{"formula": "cubic La2O3", "sg": "Ia-3", "xc": "HSE06", "high-frequency dielectric constant ε∞": 3.72, "frequency of the lowest Γ-point optical mode [cm^-1]": 79, "highest optical phonon frequency for q → 0 including the nonanalytic term [cm^-1]": 548, "experiment": "La2O3 (P-3m1): electronic permittivity 4 (from refractive index squared)"}
{"formula": "AcTaO₄ (actinium tantalum oxide)", "sg": "Cmc2₁", "xc": "r²SCAN", "high-frequency dielectric constant ε∞": 4.53, "frequency of the lowest Γ-point optical mode [cm^-1]": 36, "highest optical phonon frequency for q → 0 including the nonanalytic term [cm^-1]": 824, "mean infrared-active phonon frequency [cm^-1]": 85}
{"formula": "Zr(TeO₃)₂", "sg": "P2₁", "xc": "r²SCAN", "high-frequency dielectric constant ε∞": 3.98, "frequency of the lowest Γ-point optical mode [cm^-1]": 42, "highest optical phonon frequency for q → 0 including the nonanalytic term [cm^-1]": 879}
{"formula": "Sc₂O₃ (scandium oxide)", "sg": "R3̄c", "xc": "HSE06", "high-frequency dielectric constant ε∞": 4.04, "frequency of the lowest Γ-point optical mode [cm^-1]": 211, "highest optical phonon frequency for q → 0 including the nonanalytic term [cm^-1]": 740, "experiment": "Sc2O3 (Ia-3): electronic permittivity 4 (square of refractive index)"}
{"formula": "La₂CoHfO₆ (lanthanum cobalt hafnium oxide)", "sg": "P2₁/c", "xc": "HSE06, on the structure from r2SCAN+U", "high-frequency dielectric constant ε∞": 4.36}
{"formula": "CeTh₆ZrO₁₆ (cerium thorium zirconium oxide)", "sg": "R3̄m", "xc": "r²SCAN", "high-frequency dielectric constant ε∞": 4.93, "frequency of the lowest Γ-point optical mode [cm^-1]": -112, "highest optical phonon frequency for q → 0 including the nonanalytic term [cm^-1]": 647}
{"formula": "Ba₂MoO₅ (barium molybdenum oxide)", "sg": "Pna2₁", "xc": "r2SCAN+U", "high-frequency dielectric constant ε∞": 4.28, "frequency of the lowest Γ-point optical mode [cm^-1]": 38, "highest optical phonon frequency for q → 0 including the nonanalytic term [cm^-1]": 834}
{"formula": "Ca₂LaGa₃HfSi₂O₁₄", "sg": "C2", "xc": "HSE06", "high-frequency dielectric constant ε∞": 3.18, "frequency of the lowest Γ-point optical mode [cm^-1]": 51, "highest optical phonon frequency for q → 0 including the nonanalytic term [cm^-1]": 1036}